Computed values

- ordered ZrMoSi<sub>0.75</sub>Ge<sub>0.25</sub> (No. 6): MACE-MPA-0 (machine-learned potential) shear modulus (VRH average) 102.7 GPa, VRH Young's modulus 260.2 GPa, ω<sub>max</sub>(Γ) of the simulation cell 359.3 1/cm, formation energy referenced to the Pnma phases of ZrMoSi and ZrMoGe -0.471 meV per atom, polycrystalline Poisson's ratio ν (Hill average) 0.267, longitudinal wave velocity of the polycrystalline aggregate 6.648 km s⁻¹
- ReBaF<sub>6</sub>(11-20) slab (No. 166), 3.7-Å-thick slab: PBEsol+SOC maximum local spin moment 2.341 Bohr magnetons, magnitude of the largest atomic orbital magnetic moment 0.163 Bohr magnetons
- InTi<sub>4</sub>MgC<sub>2</sub> (No. 187), gold-on-magnesium substitution (Au<sub>Mg</sub>), site fraction 1/4: DFT-HSE06 (remark: doubtful: it includes the strain energy of another functional's geometry) ΔE<sub>sub</sub> -0.97 eV
- Pt<sub>2</sub>Ni<sub>3</sub>Co<sub>3</sub>Fe<sub>6</sub> (No. 38): DFT-r2SCAN calculated energy band gap 0.00 eV
- MnFrBr<sub>3</sub> (No. 194), neutral bromine vacancy (V<sub>Br</sub>), 30-site supercell: DFT-HSE06 (remark: not the ground state) calculated max. energy gap near E<sub>F</sub> 3.297 eV, calculated E<sub>gap</sub> (HOMO-LUMO) 0.046 eV, total spin moment per cell 29 Bohr magnetons, maximum local spin moment 4.536 Bohr magnetons
- AlTiSr<sub>2</sub>O<sub>6</sub> (No. 225), neutral oxygen vacancy (V<sub>O</sub>), 40-site supercell: DFT-HSE06 electronic density of states near the Fermi level (within about 0.4 eV) 0.235 states/eV per atom
- BiGaZn (No. 216), neutral bismuth on the gallium site (Bi<sub>Ga</sub>), supercell size: 24 atoms, reference: pure elements: WC (remark: doubtful) E<sub>form</sub> 0.55 eV
- CuNi<sub>2</sub>Ru(11-20) slab (No. 160), 3.8-Å-thick slab: GAM spin polarization near E<sub>F</sub> -56.98 %, maximum local spin moment 1.678 Bohr magnetons